Simulation summary

Formula; Theory; Remark; Result
reaction MoH2(EtCp)* → MoH(EtCp)* + H* on Mo(110); optB88-vdW//rev-vdW-DF2; the same calculation in rev-vdW-DF2 missed its lab check; forward activation barrier from the adsorbed reactant 0.27 eV
gas-phase dissociative electron attachment e⁻ + SH(OMe) → S(OMe)⁻ + H; ωB97M-V//ωB97X-D3(BJ); not checked against measurements; E_th (thermochemical, 0 K) 1.59 eV